First-principles data

[DFT (r2SCAN)] Ag₃In₈Y₃ (#71): electrons per atom (filled shells, Y 4d) = 2.1, band centre from the Fermi level (filled shells, Y 4d) = -2.13 eV, electrons per atom (filled shells, Ag 4d) = 9.8, band centre from the Fermi level (filled shells, Ag 4d) = -5.31 eV, electrons per atom (filled shells, In 5s) = 1.1, band centre from the Fermi level (filled shells, In 5s) = -6.21 eV
[r2SCAN+U] Br₈NpPbRb₂ (#10): electrons per atom (filled shells, Rb 4p) = 6.0, band centre from the valence band top (filled shells, Rb 4p) = -9.64 eV, electrons per atom (filled shells, Pb 6s) = 2.0, band centre from the valence band top (filled shells, Pb 6s) = -6.57 eV, electrons per atom (filled shells, Pb 6p) = 1.3, electrons per atom (filled shells, Np 6d) = 2.2